| compound | case | method | remark | ¹¹⁵In quadrupolar coupling constant C_Q [MHz] |
|---|---|---|---|---|
| amorphous InGaZnO4 generated with a cooling rate of 270 K/ps | In atom (bonded to 5 O; 3.32 Å from the defect) at an O vacancy holding one H (charge -1; as H on metal; the missing O was bonded to 2 In and 1 Ga; nearest metals Zn at 1.7 Å, In at 2.0 Å, In at 2.5 Å, Zn at 3.0 Å and Ga at 3.5 Å) | LAK on r²SCAN geometries | such values missed their lab check, which had only other elements; a learned potential made the glass; it may ionize in a larger cell; metals trap two of the electrons, and in HSE06 such forms are almost never as stable as charge +1 | 217 |